First-principles data

| compound | symmetry | theory | result |
|---|---|---|---|
| C12H13ClN2O3 | P21, no. 4 | r2SCAN+rVV10 | shortest C–H distance 1.08 Å; shortest O–N distance 1.22 Å; shortest C–N distance 1.31 Å; shortest C–O distance 1.31 Å; distance between nearest carbon atoms 1.39 Å; shortest C–Cl distance 1.68 Å |
| CaIn4 | C2/m | r2SCAN | formation energy -0.35 eV/atom |
| CaCm2H8 | Immm, no. 71 | r2SCAN | maximum spin moment within an atomic sphere 6.28 Bohr magnetons |
| Rb2Am3O6 | C2/m | r2SCAN | shortest Am–O distance 2.28 Å; shortest Rb–O distance 3.00 Å |